Calculated properties

[r²SCAN+U] Cs2NiO4 in Immm: net magnetic moment = 0.00 μB per atom